Simulation summary

## Li2Tl2STeSe2 (P1)
HSE06 hybrid DFT results
density ρ: 5.529 g/cm³
average nearest-neighbour interatomic distance: 2.542 Å
lattice parameter along the a axis: 5.985 Å
unit-cell parameter b: 6.152 Å
lattice constant c: 7.361 Å
average distance between Te and its 4 nearest neighbours: 2.787 Å

## InAl4Sb5 (Cm)
HSE06 hybrid DFT results
formation enthalpy: -0.27 eV/atom

## InGa3Te2S2 (P3m1), sheared by +3.38% between the [1-100] and [11-20] axes
DFT-LDA results
calculated energy gap: 0.00 eV

## NaVI3 (P63/mmc)
MACE-MPA-0 (machine-learned potential) results
remark: not the ground state
minimum optical phonon frequency ω_min at the Γ point (imaginary modes negative): -68.84 1/cm